{"formula": "ordered HfGe₀.₅Si₀.₅O₄", "sg": "Cmm2", "case": "Er-for-Hf substitution (site 1 of 2), substitution level 1/8", "xc": "DFT (PBEsol)", "total spin moment per cell [μB]": 3.926, "highest spin moment of any atom [μB]": 3.031}